Calculated properties

Calculations on Nb2V2O7F5 [P1] with PBE+U yield a ρ of 3.47 g/cm³.
Calculations on EuMg2Al2N4 [Cm] with r2SCAN yield a ρ of 4.68 g/cm³, an E_compound − E_competing phases of 7 meV atom⁻¹ and an energy of cohesion of 4.80 eV atom⁻¹.
Calculations on Prussian blue analogue CsMnCrC6N6 with r2SCAN yield a ρ of 2.09 g/cm³, an E_compound − E_competing phases of 244 meV atom⁻¹ and an energy of cohesion of 5.51 eV atom⁻¹.
With r²SCAN+rVV10, we obtain for MnTcCs2As2 [Pccm] a ρ of 5.70 g/cm³, an energy of cohesion of 3.40 eV atom⁻¹ and an electronic DOS g(EF) of 0.131 per eV per atom.
With r²SCAN+U, we obtain for PdFeF4 [Cmmm] a ρ of 5.02 g/cm³ and an E_compound − E_competing phases of 142 meV atom⁻¹.
Calculations on CsCrO2 [Fdd2] with r²SCAN+U yield a ρ of 4.94 g/cm³ and an electronic DOS g(EF) of 0.07 per eV per atom.
With PBEsol, we obtain for CaNb3O6 [Immm] a ρ of 5.76 g/cm³ and an electronic DOS g(EF) of 0.42 per eV per atom.
Calculations on SrSO4 [I41/amd] with r2SCAN yield a ρ of 3.62 g/cm³ and an energy of cohesion of 5.07 eV atom⁻¹. Experimentally, SrSO4 (celestite, Pnma) has a density of 4 g/cm³ (specific gravity, rounded).
Calculations on MnSe2O6 [P21/c] with r²SCAN+U yield a ρ of 4.08 g/cm³.
Calculations on VCrMnS3 [Cc] with r2SCAN yield a ρ of 4.31 g/cm³ and an energy of cohesion of 4.44 eV atom⁻¹.
Calculations on PbAs2S12 [P1] with PBE yield a ρ of 2.47 g/cm³, an E_compound − E_competing phases of 37 meV atom⁻¹ and an energy of cohesion of 3.12 eV atom⁻¹.
Calculations on Ag7NiOF [P-3m1] with r2SCAN yield a ρ of 9.24 g/cm³, an E_compound − E_competing phases of 52 meV atom⁻¹, an energy of cohesion of 3.29 eV atom⁻¹ and an electronic DOS g(EF) of 0.19 per eV per atom.